[TASK] hexagonal titanium ruthenium phosphide TiRuP (P-62m, #189) (remark: not checked against measurements; the lattice has imaginary phonons at 295 K in one or more functionals): SF, summed over both spins = 20.0 Å⁻², mean Fermi velocity vF = 2.25 ×10⁵ m/s, N(EF) = 1.01 states/(eV atom)